DFT results

[r²SCAN] amorphous mixed oxide of indium, gallium and zinc in the atomic proportions 1:3:2, hydroxyl's H at interstitial H (charge -1; with two electrons trapped on metals) (remark: such values missed their lab check, which had only other elements; a learned potential made the glass; some sites may ionize in a larger cell; some sites include a lasting rearrangement of the glass; most sites are probably less stable than at charge +1): unsigned quadrupolar coupling C_Q of the ²H nucleus, average of the 4 sites where its oxygen atom has bonds to 1 In and 1 Zn = 0.255 MHz
[LAK on r²SCAN geometries] indium zinc oxide (amorphous, 1 In per 3 Zn), H on metal at an O vacancy holding two H (charge +2) (remark: such values missed their lab check, which had only other elements; a learned potential made the glass): magnitude of the ²H NQCC C_Q, 7-site average = 0.049 MHz, minimum magnitude of the ²H quadrupolar coupling constant C_Q over 7 sites = 0.038 MHz, ²H nuclear quadrupole coupling constant C_Q (absolute value, maximum over 7 sites) = 0.070 MHz, spread (1 s.d.) in the absolute value of the nuclear quadrupole coupling constant C_Q of ²H among 7 sites = 0.011 MHz
[LAK on r²SCAN geometries] amorphous mixed oxide of indium, gallium and zinc in the atomic proportions 1:3:6, hydroxyl's H at interstitial H (charge +1) (remark: such values missed their lab check, which had only other elements; a learned potential made the glass; some sites aren't minima in HSE06; some sites include a lasting rearrangement of the glass): magnitude of the ²H NQCC C_Q, 31-site average = 0.226 MHz, minimum magnitude of the ²H quadrupolar coupling constant C_Q over 31 sites = 0.134 MHz, ²H nuclear quadrupole coupling constant C_Q (absolute value, maximum over 31 sites) = 0.306 MHz, spread (1 s.d.) in the absolute value of the nuclear quadrupole coupling constant C_Q of ²H among 31 sites = 0.052 MHz, unsigned quadrupolar coupling C_Q of the ²H nucleus, average of the 7 sites where its oxygen atom has bonds to 1 Ga and 1 Zn = 0.230 MHz, unsigned quadrupolar coupling C_Q of the ²H nucleus, average of the 3 sites where its oxygen atom has bonds to 1 Ga and 2 Zn = 0.249 MHz